formula & space group & case & functional & remark & result \\
\hline
Zr2Nb3C2N3 & Cm & - & PET-OMAD-S (machine-learned potential) & without LO-TO splitting & highest zone-center phonon frequency 642 cm-1 \\
Zn2SSe & P3m1 & - & PBE+D3(BJ) & - & theoretical band gap 1.68 eV \\
Ge2SbGaTe5 & P3m1 & +3% biaxial strain parallel to (0001), zero out-of-plane strain & rev-vdW-DF2 & doubtful & density of states within about 0.2 eV of the Fermi level 0.280 states/eV per atom \\
AgP2 & P21/c & +4.5% shear strain between [001] and [010] & optB88-vdW & - & theoretical band gap 0.58 eV \\